Simulation summary

Formula  Case  Method  Remark  ΔE_sw (switching barrier) [meV per formula unit]
polar orthorhombic Pca21 phase of ZrO2 with sulfur on 6.25% of the anion sites  stress-free Zr32O60S4 supercell, lowest-barrier unconstrained polarization reversal pathway found in 32 f.u.  PBEsol  not checked against measurements  22.4